Calculated properties

An ordered monolayer of the sulfonic acid C8H18O3S (R-SO3H → RSO3* + H*, R = octyl, H* on a surface anion) on bare tetragonal SrTiO3(001), TiO2-ended was studied in BEEF-vdW on rev-vdW-DF2 geometries (remark: this kind of calculation missed its lab check), where its most stable coverage by energy per molecule (among 2.2, 3.3 and 4.95) equals 3.30 molecules/nm².
Within rev-vdW-DF2, an ordered monolayer of the thiol C2H6S (R-SH → RS* + ½ H2, R = ethyl) on (111) face of bare iridium (remark: this kind of calculation missed its lab check) is found to have a most stable coverage by energy per molecule (among 3.93, 4.49 and 5.24) of 3.93 molecules/nm².
Within optB88-vdW on rev-vdW-DF2 geometries, an ordered monolayer of the amine C8H19N (R-NH2 → RNH2*, R = octyl) on bare monoclinic ZrO2(001) (remark: this kind of calculation missed its lab check; at one density or more, includes a rearrangement of the surface) is found to have a surface density that minimises the energy per molecule, of the two values 2.48 and 3.73 of 2.48 molecules/nm².
An ordered monolayer of the thiol C12H23F3S (R-SH → RS* + ½ H2, R = 12,12,12-trifluorododecyl) on (111) face of bare rhodium was studied in rev-vdW-DF2 (remark: this kind of calculation missed its lab check), where its most stable coverage by energy per molecule (among 3.22, 4.02 and 4.6) equals 4.02 molecules/nm².
Within optB88-vdW on rev-vdW-DF2 geometries, an ordered monolayer of the thiol C11H25NS (R-SH → RS* + H*, R = 11-aminoundecyl, H* on a surface anion) on anatase-type TiO$_{2}$ with a clean exposed (101) plane (remark: this kind of calculation missed its lab check; at one density or more, protons moved, so the layer isn't quite the equation's product) is found to have a most stable coverage by energy per molecule (among 2.58, 3.45 and 5.17) of 2.58 molecules/nm².
An ordered monolayer of the phosphonic acid C12H24F3O3P (R-PO(OH)2 → RPO3H* + H*, R = 12,12,12-trifluorododecyl, H* on a surface anion) on unfunctionalized AlN(10$\bar{1}$0) was studied in rev-vdW-DF2 (remark: this kind of calculation missed its lab check; at one density or more, protons moved, so the layer isn't quite the equation's product; at one density or more, the molecules pull a cation off the surface, and may etch it), where its most stable coverage by energy per molecule (among 2.59, 3.24 and 4.32) equals 3.24 molecules/nm².
An ordered monolayer of the carboxylic acid C5H10O2 (R-COOH → RCOO* + ½ H2, R = butyl) on bare Ru(10-10) was studied in BEEF-vdW on rev-vdW-DF2 geometries (remark: this kind of calculation missed its lab check), where its surface density that minimises the energy per molecule, of the two values 3.49 and 4.36 equals 4.36 molecules/nm².
Within rev-vdW-DF2, an ordered monolayer of the carboxylic acid C7HF5O2 (R-COOH → RCOO* + H*, R = pentafluorophenyl, H* on a surface anion) on unfunctionalized Cu$_{2}$O(111) (remark: this kind of calculation missed its lab check; a non-stoichiometric surface may be more stable; at one density or more, includes a rearrangement of the surface; at one density or more, protons moved, so the layer isn't quite the equation's product) is found to have a surface density that minimises the energy per molecule, of the two values 2.15 and 3.23 of 3.23 molecules/nm².
Within r²SCAN+rVV10 on rev-vdW-DF2 geometries, an ordered monolayer of the alkene C8H3F5 (Si-H* + R-CH=CH2 → Si-CH2CH2R*, R = pentafluorophenyl) on Si(111), with one H on each top Si atom (remark: this kind of calculation missed its lab check) is found to have a most stable coverage by energy per molecule (among 2.61, 3.13 and 3.91) of 3.91 molecules/nm².
Within r²SCAN+rVV10 on rev-vdW-DF2 geometries, an ordered monolayer of the alkene C14H28 (C-H* + R-CH=CH2 → C-CH2CH2R*, R = dodecyl) on H-terminated diamond(111), with one H on each top C atom (remark: this kind of calculation missed its lab check) is found to have a most stable coverage by energy per molecule (among 3.65, 4.56 and 5.21) of 4.56 molecules/nm².
An ordered monolayer of the amine C12H27N (R-NH2 → RNH2*, R = dodecyl) on bare Pt(111) was studied in rev-vdW-DF2 (remark: this kind of calculation missed its lab check), where its most stable coverage by energy per molecule (among 3.75, 4.28 and 5) equals 3.75 molecules/nm².
Within BEEF-vdW on rev-vdW-DF2 geometries, an ordered monolayer of the carboxylic acid C5H10O2 (R-COOH → RCOO* + ½ H2, R = butyl) on unfunctionalized RuAl(110) (remark: this kind of calculation missed its lab check; r2SCAN+rVV10's magnetism here may be an artefact) is found to have a most stable coverage by energy per molecule (among 3.19, 3.99 and 5.32) of 3.19 molecules/nm².
Within rev-vdW-DF2, an ordered monolayer of the phosphonic acid C12H24F3O3P (R-PO(OH)2 → RPO3H* + ½ H2, R = 12,12,12-trifluorododecyl) on (100) face of bare copper (remark: this kind of calculation missed its lab check) is found to have a most stable coverage by energy per molecule (among 3.16, 3.94 and 4.51) of 4.51 molecules/nm².
Within BEEF-vdW on rev-vdW-DF2 geometries, an ordered monolayer of the phosphonic acid C7H9O3P (R-PO(OH)2 → RPO3H* + ½ H2, R = benzyl) on (110) face of bare tungsten (remark: this kind of calculation missed its lab check) is found to have a most stable coverage by energy per molecule (among 3.54, 4.04 and 4.72) of 3.54 molecules/nm².
An ordered monolayer of the phosphonic acid C6H7O3P (R-PO(OH)2 → RPO3H* + H*, R = phenyl, H* on a surface anion) on unfunctionalized MgO(100) was studied in optB88-vdW on rev-vdW-DF2 geometries (remark: this kind of calculation missed its lab check; at one density or more, protons moved, so the layer isn't quite the equation's product; at one density or more, the molecules pull a cation off the surface, and may etch it), where its most stable coverage by energy per molecule (among 3.25, 3.79 and 4.55) equals 4.55 molecules/nm².
An ordered monolayer of the thiol C7H8S (R-SH → RS* + ½ H2, R = benzyl) on (111) face of bare silver was studied in rev-vdW-DF2 (remark: this kind of calculation missed its lab check; without the metal adatoms that real thiolates bind), where its most stable coverage by energy per molecule (among 3.47, 3.97 and 4.63) equals 4.63 molecules/nm².
Within optB88-vdW on rev-vdW-DF2 geometries, an ordered monolayer of the amine C18H39N (R-NH2 → RNH2*, R = octadecyl) on unfunctionalized NiAl(110) (remark: this kind of calculation missed its lab check) is found to have a surface density that minimises the energy per molecule, of the two values 3.46 and 4.33 of 4.33 molecules/nm².
Within BEEF-vdW on rev-vdW-DF2 geometries, an ordered monolayer of the thiol C6H6S (R-SH → RS* + ½ H2, R = phenyl) on bare θ-TaN(0001), ending in Ta (remark: this kind of calculation missed its lab check; at one density or more, a ring has leant over, and binds through its carbons) is found to have a most stable coverage by energy per molecule (among 3.36, 3.84 and 4.48) of 3.36 molecules/nm².
Within optB88-vdW on rev-vdW-DF2 geometries, an ordered monolayer of the phosphonic acid C11H26NO3P (R-PO(OH)2 → RPO3H* + H*, R = 11-aminoundecyl, H* on a surface anion) on clean (001) surface of monoclinic HfO$_{2}$ (remark: this kind of calculation missed its lab check; at one density or more, protons moved, so the layer isn't quite the equation's product; at one density or more, includes a rearrangement of the surface) is found to have a surface density that minimises the energy per molecule, of the two values 2.53 and 3.79 of 2.53 molecules/nm².
An ordered monolayer of the thiol C12H10S (R-SH → RS* + ½ H2, R = biphenyl-4-yl) on (111) face of bare nickel was studied in rev-vdW-DF2 (remark: this kind of calculation missed its lab check), where its most stable coverage by energy per molecule (among 3.21, 3.85 and 4.81) equals 3.21 molecules/nm².
An ordered monolayer of the alcohol C10H5F17O (R-OH → RO* + ½ H2, R = 1H,1H,2H,2H-perfluorodecyl) on (110) face of bare tantalum was studied in BEEF-vdW on rev-vdW-DF2 geometries (remark: this kind of calculation missed its lab check), where its most stable coverage by energy per molecule (among 2.61, 3.26 and 3.72) equals 3.26 molecules/nm².
An ordered monolayer of the phosphonic acid C12H24F3O3P (R-PO(OH)2 → RPO3H* + H*, R = 12,12,12-trifluorododecyl, H* on a surface anion) on unfunctionalized GaN(10$\bar{1}$0) was studied in rev-vdW-DF2 (remark: this kind of calculation missed its lab check; at one density or more, protons moved, so the layer isn't quite the equation's product), where its most stable coverage by energy per molecule (among 2.43, 3.04 and 4.06) equals 3.04 molecules/nm².
An ordered monolayer of the carboxylic acid C12H24O2 (R-COOH → RCOO* + H*, R = undecyl, H* on a surface anion) on adsorbate-free wurtzite-structure ZnO(10$\bar{1}$0) was studied in rev-vdW-DF2 (remark: this kind of calculation missed its lab check), where its most stable coverage by energy per molecule (among 2.98, 3.98 and 4.47) equals 2.98 molecules/nm².
Within optB88-vdW on rev-vdW-DF2 geometries, an ordered monolayer of the amine C6H7N (R-NH2 → RNH2*, R = phenyl) on bare CoSi2(111), ending in a Si-Co-Si trilayer (remark: this kind of calculation missed its lab check; at one density or more, not every molecule is bonded to the surface) is found to have a surface density that minimises the energy per molecule, of the two values 3.28 and 4.1 of 3.28 molecules/nm².
An ordered monolayer of the amine C10H6F17N (R-NH2 → RNH2*, R = 1H,1H,2H,2H-perfluorodecyl) on bare rutile SnO$_{2}$(110) was studied in r²SCAN+rVV10 on rev-vdW-DF2 geometries (remark: this kind of calculation missed its lab check; sensitive to the slab's thickness), where its most stable coverage by energy per molecule (among 1.86, 2.33 and 3.11) equals 2.33 molecules/nm².
Within BEEF-vdW on rev-vdW-DF2 geometries, an ordered monolayer of the thiol C7H8S (R-SH → RS* + ½ H2, R = benzyl) on (111) face of bare aluminum (remark: this kind of calculation missed its lab check) is found to have a most stable coverage by energy per molecule (among 3.63, 4.15 and 4.84) of 3.63 molecules/nm².
Within optB88-vdW on rev-vdW-DF2 geometries, an ordered monolayer of the amine C8H19N (R-NH2 → RNH2*, R = octyl) on unfunctionalized ZrN(100) (remark: this kind of calculation missed its lab check) is found to have a most stable coverage by energy per molecule (among 3.18, 3.82 and 4.77) of 3.18 molecules/nm².
Within optB88-vdW on rev-vdW-DF2 geometries, an ordered monolayer of the phosphonic acid C11H23O3P (R-PO(OH)2 → RPO3H* + ½ H2, R = undec-10-enyl) on (111) face of bare gold (remark: this kind of calculation missed its lab check; without the herringbone reconstruction) is found to have a most stable coverage by energy per molecule (among 3.43, 3.92 and 4.58) of 4.58 molecules/nm².
Within BEEF-vdW on rev-vdW-DF2 geometries, an ordered monolayer of the phosphonic acid C6H6F9O3P (R-PO(OH)2 → RPO3H* + ½ H2, R = 1H,1H,2H,2H-perfluorohexyl) on (0001) face of bare cobalt (remark: this kind of calculation missed its lab check) is found to have a most stable coverage by energy per molecule (among 2.72, 3.17 and 3.81) of 3.81 molecules/nm².